DFT results

Task: estimate the SevenNet-0 (machine-learned potential) result for a Pb substitutional on Cr (PbCr) (4-fold site) in cubic Cr₂₃C₆ [#225] (1 in 23).
Answer: substitution energy 2.26 eV

Task: estimate the vdW-DF-cx result for Cd substituting for Cu in AgCu2PS4 [I-42m] (1 in 8) (remark: doubtful: it includes the strain energy of another functional's geometry).
Answer: substitution energy 0.82 eV

Q: What does HSE06 give for Cd substituting for Mn in L12 Mn3Ge [Pm-3m] (1 in 24) (remark: doubtful: it includes the strain energy of another functional's geometry)?
A: The substitution energy is -0.37 eV.

Q: What does LDA give for a Mg substitutional on Al (MgAl) in orthorhombic Sc₂InAlN₄ [#65] (1 in 6) (remark: doubtful: it includes the strain energy of another functional's geometry)?
A: The substitution energy is 1.34 eV.

Q: What does PET-OMat-S (machine-learned potential) give for Sn substituting for Cu in Cu2O [Pn-3m] (1 in 16)?
A: The substitution energy is 0.10 eV.

Task: estimate the OFR2 result for an O substitutional on N (ON) (site 1 of 2) in hexagonal Ta₃CN₂ [#187] (1 in 16) (remark: doubtful: it includes the strain energy of another functional's geometry).
Answer: substitution energy -1.36 eV

Task: estimate the OFR2 result for Li substituting for Al in Pt3Al [I4/mcm] (1 in 8) (remark: doubtful: it includes the strain energy of another functional's geometry).
Answer: substitution energy 1.55 eV

Task: estimate the PET-OMat-S (machine-learned potential) result for a Cd substitutional on In (CdIn) (6-fold site) in orthorhombic InSe [#59] (1 in 12).
Answer: substitution energy 0.12 eV

Q: What does SevenNet-0 (machine-learned potential) give for Zr substituting for Nb in NbGe2 [P3212] (1 in 9)?
A: The substitution energy is -0.60 eV.

Task: estimate the r2SCAN+SOC result for an In substitutional on Al (InAl) in trigonal Ta₅Al₃C [#162] (1 in 18).
Answer: substitution energy 1.26 eV

Task: estimate the r²SCAN result for O substituting for N (site 1 of 3) in Hf2Zr4CN5 [Pmmm] (1 in 20).
Answer: substitution energy -1.39 eV

Q: What does optB88-vdW give for a N substitutional on C (NC) (next to 6 W) in hexagonal NbW₂C₃ [#187] (1 in 12) (remark: doubtful: it includes the strain energy of another functional's geometry)?
A: The substitution energy is -1.72 eV.